1. 2H-GaAs, +3% (0001) biaxial strain: PBEsol+D3 E(ε) − E(0) 20.29 meV/atom, average of the two in-plane principal stresses (tension taken as positive) 4.555 GPa
2. NiCoGeSi (P21, #4), -1.5% (010) biaxial strain: SevenNet-0 (machine-learned potential) E(ε) − E(0) 3.540 meV/atom, average of the two in-plane principal stresses (tension taken as positive) -3.192 GPa
3. wurtzite CdS, -2.4% (0001) biaxial strain, out-of-plane dimension fixed: Stillinger-Weber (force field) E(ε) − E(0) 14.22 meV/atom, average of the two in-plane principal stresses (tension taken as positive) -3.997 GPa
4. Ni6CoMn (P4/mmm, #123), uniaxial strain ∥ [001]: -0.5%: MEAM (force field) E(ε) − E(0) 0.114 meV/atom, uniaxial stress (tension positive) -0.682 GPa
5. SnZnO3 (R3c, #161), +1% (0001) biaxial strain: PET-OMAD-S (machine-learned potential) E(ε) − E(0) 2.222 meV/atom, average of the two in-plane principal stresses (tension taken as positive) 3.150 GPa
6. Cs2LiInCl6 (P4/mmm), +3.6% uniaxial strain along [110], other dimensions held: PET-MAD-S 1.6+D3(BJ) (machine-learned potential) E(ε) − E(0) 5.451 meV/atom, uniaxial stress (tension positive) 1.656 GPa
7. AlMg10As (Amm2, #38), uniaxial strain ∥ [010]: +1.2%: MACE-MPA-0 (machine-learned potential) E(ε) − E(0) 0.255 meV/atom, uniaxial stress (tension positive) 0.291 GPa
8. Zn3MgO4 (Pmm2, #25), -3% (001) biaxial strain: BLYP E(ε) − E(0) 8.299 meV/atom, average of the two in-plane principal stresses (tension taken as positive) -3.482 GPa